Simulation summary

amorphous Ga-Zn oxide (Ga:Zn = 5:1), Zn atom (neighbours O at 1.92, 2.00, 2.04 and 2.12 Å; nearest metal Ga at 3.08 Å; 2.84 Å from the defect) at interstitial H (charge +1; as a hydroxyl; nearest metals Ga at 2.3 Å, Zn at 2.4 Å, Zn at 2.8 Å, Ga at 3.0 Å and Ga at 3.3 Å) by HSE06 ΔSCF on r²SCAN geometries (remark: not checked against measurements; a learned potential made the glass; without the cell's charged background, about 0.2 eV higher per unit of positive charge) => Zn 2p chemical shift in binding energy, referenced to the average of all Zn sites in the defect-free film 0.67 eV
amorphous In-Ga-Zn-O (In:Ga:Zn = 4:2:3), nearest metal to an H on metal at interstitial H (charge -1) by LAK ΔSCF on r²SCAN geometries (remark: not checked against measurements; a learned potential made the glass; without the cell's charged background, about 0.2 eV higher per unit of positive charge; some sites include a lasting rearrangement of the glass; most sites probably have a lower form) => lower end of the range of Zn 2p binding-energy shifts ΔEb at 8 Zn sites (zero at the Zn mean of the film without defects) -0.39 eV, ΔBE(Zn 2p) relative to the Zn mean in the defect-free film (max of 8 Zn sites) 0.15 eV, Zn 2p XPS binding energy shift from the zinc average of the defect-free film, mean of the 5 sites coordinated to 3 O and 1 H 0.09 eV